When V_N near the interfaces of SiO₂ on polar-terminated Al₀.₂₅Ga₀.₇₅N (3.9 Å into the Al0.25Ga0.75N from interface 1, the metal face, (0001), of Al0.25Ga0.75N against SiO2, total charge +1, reaction: the N vacancy + H2 → 2 H on its cations) is calculated with r2SCAN (remark: one path at one site in one model; the H2 is bound to the site; an end point may not be fully relaxed; more than one step, with one saddle converged; a doubtful saddle; no saddle lies above both ends; the path dips below its end; only H's modes are counted; not checked against measurements), the zero-point correction to the forward barrier (with hydrogen) is 0.000 eV, the zero-point correction to the forward barrier (with deuterium) is 0.000 eV, the zero-point correction to the reverse barrier (with hydrogen) is 0.036 eV, the zero-point correction to the reverse barrier (with deuterium) is 0.025 eV, the zero-point correction to the reaction energy (with hydrogen) is -0.036 eV and the zero-point correction to the reaction energy (with deuterium) is -0.025 eV.